Computed values

Within r2SCAN, Si at the Σ11 (113)[1-10] symmetric tilt grain boundary in bcc W (replacing the least crowded tungsten atom, one solute atom for every 1.00 nm²) (remark: this method missed its lab check) is found to have a segregation energy from a substitutional site in bulk W (negative if bound) of 0.05 eV.